- hexagonal Si2B2O7 (P6mm): DFT-r2SCAN enthalpy of formation -2.77 eV atom⁻¹
- rhombohedral CoC4N3 (R-3c): DFT-r2SCAN enthalpy of formation 0.58 eV atom⁻¹
- cubic Cu3Co4O12 (Im-3): DFT-PBE enthalpy of formation -0.69 eV atom⁻¹
- tetragonal EuMgAsF (P4/nmm): DFT-r2SCAN enthalpy of formation -2.23 eV atom⁻¹
- monoclinic silver telluride: r2SCAN+rVV10 enthalpy of formation -0.08 eV atom⁻¹; vs observed: formation enthalpy = -37.2 kJ/mol (298 K)
- monoclinic PbHgF4 (P21/m): DFT (LDA) enthalpy of formation -2.04 eV atom⁻¹
- Cu5Ga3O8 (R-3m): DFT-r2SCAN enthalpy of formation -1.29 eV atom⁻¹
- tetragonal TlAgHg2Te4 (I-42m): DFT-r2SCAN enthalpy of formation -0.18 eV atom⁻¹